First-principles data

MACE-MPA-0 (machine-learned potential) gives RuCo4Ni [P3m1] a VRH shear modulus G of 101.3 GPa, an aggregate Young's modulus Y (VRH) of 261.1 GPa, an elastic tensor component C11 of 364.6 GPa, an elastic tensor component C12 of 155.3 GPa, an elastic tensor component C13 of 106.7 GPa and an elastic tensor component C33 of 380.3 GPa.
PET-OMat-S (machine-learned potential) predicts that the Ta-Ru-Co compound Ta2Ru7Co [#156] has a VRH shear modulus G of 80.14 GPa, an aggregate Young's modulus Y (VRH) of 216.9 GPa, an elastic tensor component C11 of 389.1 GPa, an elastic tensor component C12 of 188.5 GPa, an elastic tensor component C13 of 155.5 GPa and an elastic tensor component C33 of 438.4 GPa.
PET-OMat-S (machine-learned potential) predicts that the Nb-Ag compound NbAg4 [#87] has a VRH shear modulus G of 27.13 GPa, an aggregate Young's modulus Y (VRH) of 75.27 GPa, an elastic tensor component C11 of 132.1 GPa, an elastic tensor component C12 of 90.12 GPa, an elastic tensor component C13 of 107.1 GPa and an elastic tensor component C33 of 133.7 GPa.
PET-OMAD-S (machine-learned potential) predicts that As3PRu2 [#6] has a VRH shear modulus G of 99.02 GPa, an aggregate Young's modulus Y (VRH) of 245.9 GPa, a Voigt-Reuss-Hill Poisson ratio ν_VRH of 0.242, a longitudinal acoustic velocity (polycrystalline average) of 6.065 km/s, a v_t (polycrystal) of 3.539 km/s and a Debye characteristic temperature from elastic data of 463.5 K.
MACE-MPA-0 (machine-learned potential) predicts that MnBi2FeO6 (manganese bismuth iron oxide) [#148] has a VRH shear modulus G of 45.63 GPa, an aggregate Young's modulus Y (VRH) of 119.6 GPa, an elastic tensor component C11 of 183.7 GPa, an elastic tensor component C12 of 98.84 GPa, an elastic tensor component C13 of 56.31 GPa and an elastic tensor component C33 of 164.8 GPa.
PET-MAD-S 1.6 (machine-learned potential) gives Ba2Pt2Pd2As3 [I-4m2] (on the lattice of Ba2Pt2Pd2P3) a VRH shear modulus G of 41.97 GPa, an aggregate Young's modulus Y (VRH) of 114.1 GPa, an elastic tensor component C11 of 184.6 GPa, an elastic tensor component C12 of 94.67 GPa, an elastic tensor component C13 of 111.9 GPa and an elastic tensor component C33 of 225.8 GPa.
MACE-MPA-0 (machine-learned potential) predicts that C2Hf3Mo2N3 [#160] has a VRH shear modulus G of 130.6 GPa, an aggregate Young's modulus Y (VRH) of 337.7 GPa, an elastic tensor component C11 of 451.4 GPa, an elastic tensor component C12 of 179.8 GPa, an elastic tensor component C13 of 183.5 GPa and an elastic tensor component C33 of 447.9 GPa.
MACE-MPA-0 (machine-learned potential) gives the Ba-Sr-In compound BaSrIn2 [#160] a VRH shear modulus G of 9.13 GPa, an aggregate Young's modulus Y (VRH) of 22.56 GPa, an elastic tensor component C11 of 32.49 GPa, an elastic tensor component C12 of 15.15 GPa, an elastic tensor component C13 of 10.41 GPa and an elastic tensor component C33 of 11.97 GPa.